DFT results

orthorhombic CsPS3 (space group No. 71) was studied in HSE06, where its formation energy equals -0.80 eV/atom. Within PBEsol, monoclinic La2TaNbO8 (lanthanum tantalum niobium oxide) (space group No. 8) is found to have a formation energy of -3.24 eV/atom. rhombohedral SrBi2S4 (strontium bismuth sulfide) (space group No. 166) was studied in RPA@r²SCAN, where its formation energy equals -1.04 eV/atom. Within r2SCAN, tetragonal Rb2KPdCl2F4 (space group No. 87) is found to have a formation energy of -2.12 eV/atom. hexagonal HfPtZn intermetallic (space group No. 189) was studied in r2SCAN, where its formation energy equals -0.88 eV/atom. Y3LuNi4Sb4 (space group P-43m) was studied in r²SCAN+rVV10, where its formation energy equals -1.00 eV/atom. Within PBEsol, rhombohedral CsPt2Se3 (cesium platinum selenide) (space group No. 166) is found to have a formation energy of -0.65 eV/atom. Within HSE06+D3(BJ), As2SO (space group P-1) (remark: doubtful: it includes the strain energy of another functional's geometry) is found to have a formation energy of -0.30 eV/atom. Within BLYP, monoclinic Sr2SnPbO6 (strontium tin lead oxide) (space group No. 8) (remark: doubtful: it includes the strain energy of another functional's geometry) is found to have a formation energy of -1.91 eV/atom. Within PET-OMat-S (machine-learned potential), tetragonal Nb2VRh intermetallic (space group No. 123) is found to have a formation energy of -0.23 eV/atom. Within RPA@r²SCAN, tetragonal MoMgZn2 intermetallic (space group No. 123) is found to have a formation energy of 0.10 eV/atom. Within BEEF-vdW, monoclinic Hf2ZrS5Se (space group No. 8) is found to have a formation energy of -1.59 eV/atom.